We ran DFT-r2SCAN on Sc4AuZnGa2 (space group R-3m) and found that its closest Sc–Ga contact distance is 2.86 Å, its closest Sc–Au contact distance is 2.90 Å and its closest Sc–Zn contact distance is 2.91 Å. We ran DFT-r2SCAN on Cu2Au4Zn5 (space group P2/m) and found that its minimum Cu–Cu interatomic distance is 2.44 Å, its closest Cu–Zn contact distance is 2.48 Å and its closest Au–Zn contact distance is 2.63 Å. We ran DFT-r2SCAN on SrRh6SiSb3 (space group P-6m2) and found that its closest Rh–Si contact distance is 2.48 Å, its closest Rh–Sb contact distance is 2.62 Å and its closest Sr–Sb contact distance is 3.17 Å. We ran DFT-r2SCAN on AuTi5N4 (space group R-3m) and found that its closest Ti–N contact distance is 2.06 Å and its closest Au–Ti contact distance is 2.84 Å.